BLYP gives RhGa4(101) [P-42_1c] (7.9 Å thin film) an electron work function of 3.37 eV.

MACE-MPA-0 (machine-learned potential) predicts that Ti8SnGeN4O2 [Imm2] has a compression modulus of 163 GPa.

DFT (r2SCAN) predicts that neutral antisite In on the Ba sublattice (site 1 of 3) in Ba4In2O [P2_1/m] (28-atom supercell, elemental reference states) has a ΔEf of 1.39 eV.

mBEEF gives YTlGeBr6 [P312] (remark: doubtful: it includes the strain energy of another functional's geometry) a heat of formation of -1.46 eV/atom.

DFT (PBEsol) gives NaLiC2N2 [Pmc2_1] a theoretical density of 1.062 g/cm^3, a mean nearest-neighbor separation of 1.532 angstrom, a lattice parameter a of 3.857 angstrom, a lattice parameter b of 7.525 angstrom, a lattice parameter c of 8.835 angstrom and an average distance d_avg from Li to the 4 nearest atoms of 2.138 angstrom.

DFT (PBEsol) gives an O-for-N substitution in NiCN2 [Cmcm] (site fraction 1/16) (remark: doubtful) an energy of substitution of -0.99 eV.

AM05 predicts that Co6NiPd [Pmm2] has a DOS within ~0.4 eV of EF of 1.048 states/eV per atom, a DOS spin polarization near EF of -52.34 % and a largest single-site spin moment (m_max) of 1.621 μB.

MACE-MPA-0 (machine-learned potential) predicts that a neutral He interstitial in Cd4Al6O12S [I-43m] (46-atom cell, from the pure elements) has a ΔEf of 0.28 eV.

r2SCAN+SOC predicts that a neutral missing vanadium atom in NbVAl2 [P4/mmm] (32-atom supercell, elemental reference states) has a ΔEf of 1.30 eV.

optB86b-vdW predicts that Ta2RuSi2 [C2/m] has a computed energy separation between the highest filled and lowest empty states of 0.000 eV.

SOGGA gives a Pt-for-Fe substitution (site 1 of 2) in Fe3O4 [Amm2] (site fraction 1/18) a DOS within ~0.4 eV of EF of 0.573 states/eV per atom, a DOS spin polarization near EF of 0.30 %, a total magnetic moment per cell of 4.058 μB and a largest single-site spin moment (m_max) of 3.698 μB.

DFT (r2SCAN) predicts that In5NP4(11-20) [R3m] (4.0 Å thin film) has a mean nearest-neighbor separation of 2.362 angstrom, a slab thickness between the outermost nuclei of 2.727 angstrom and a shortest interatomic distance of 2.063 angstrom.